Simulation summary

r²SCAN predicts that Cu substituting for Si at the (114)[1-10] symmetric tilt grain boundary in C11b MoSi2 (substituting for Si 2.6 Å from the boundary plane, one solute atom per 0.81 nm²) (remark: not checked against measurements) has a segregation energy relative to a substitutional site in bulk MoSi2 (negative = favorable segregation) of -0.44 eV.